Simulation summary

H2O adsorbed on a full inhibitor layer of butanal (bound by butanal → C4H7O* + ½ H2; 3.8 per nm²) on bare Ru(0001) (1.57 nm² cell, gas at 10 Pa) was studied in transition-state theory on rev-vdW-DF2//r2SCAN+rVV10 (remark: r2SCAN+rVV10 missed its lab check on layers' densities and losses; includes a rearrangement of the surface), where its log10 of the equilibrium fractional coverage by the intact molecule, ignoring reactions (250 °C) equals -9.5.
Tetrakis(dimethylamido)hafnium adsorbed on a full inhibitor layer of butylphosphonic acid (bound by BuPO3H2 + OH* → PC4H10O3* + H2O; 3.3 per nm²) on amorphous HfO2 with 6.7 OH/nm² (10 Pa gas pressure, 1.19 nm² cell) was studied in transition-state theory on ωB97M-V//r2SCAN+rVV10 (remark: not checked against measurements; one patch of a glass that a learned potential made; with estimated vibrations), where its log10 of the equilibrium fractional coverage by the intact molecule, ignoring reactions (250 °C) equals -7.7.
Methoxo(methyl)bis(methylcyclopentadienyl)hafnium adsorbed on a full inhibitor layer of bis(dimethylamino)dimethylsilane (bound by SiMe2(NMe2)2 + H* → SiC4H12N* + C2H7N; 2.1 per nm²), less one molecule per cell, on amorphous SiO2 with 4.1 OH/nm² (10 Pa gas pressure, 1.45 nm² cell) was studied in transition-state theory on rev-vdW-DF2//r2SCAN+rVV10 (remark: not checked against measurements; one patch of a glass that a learned potential made; the reference layer relaxed to a lower form; the slab has a lower form; with estimated vibrations), where its log10 of the equilibrium fractional coverage by the intact molecule, ignoring reactions (250 °C) equals -7.5.
Within transition-state theory on optB88-vdW//r2SCAN+rVV10, H2 adsorbed on amorphous Si3N4 with 4.3 NH2 and 4.3 NH per nm², carrying the product of Mo(PhEt)2 → Mo(PhEt)* + PhEt (10 Pa gas pressure, 1.16 nm² cell) (remark: not checked against measurements; one patch of a glass that a learned potential made; the precursor's own reaction is doubtful; the slab has a lower form) is found to have a log10 of the equilibrium fractional coverage by the intact molecule, ignoring reactions (250 °C) of -7.5.